Calculated properties

According to r²SCAN, Sr$_{4}$AuIn (space group C2/c, monoclinic) has an average Bader charge of Sr of 1.16 e, an average Bader charge of Au of -2.00 e and an average Bader charge of In of -2.62 e.
According to r2SCAN+rVV10, La$_{6}$GeSb$_{5}$ (space group C2/m, monoclinic) has an average Bader charge of La of 1.57 e, an average Bader charge of Ge of -1.67 e and an average Bader charge of Sb of -1.55 e.
At the r²SCAN level, Sc$_{6}$Pd$_{5}$Ge (space group P2/m, monoclinic) shows an average Bader charge of Sc of 1.59 e, an average Bader charge of Pd of -1.59 e and an average Bader charge of Ge of -1.59 e.
According to r2SCAN+rVV10, RbAtBr4 (space group C2/c) has an average Bader charge of Rb of 0.87 e, an average Bader charge of At of 1.03 e and an average Bader charge of Br of -0.48 e.